First-principles data

r2SCAN meta-GGA predicts that TiReSe₄ [P-6m2] has a density of states within about 0.2 eV of the Fermi level of 0.471 states/eV per atom, a spin polarisation near the Fermi level of 67.18 % and a largest spin moment on one atom of 0.631 μB.

DFT-LDA predicts that Cu₄AlSi [P-6m2] (lattice parameters set to Ni₄AlSi values) has a density of states within about 0.2 eV of the Fermi level of 0.248 states/eV per atom.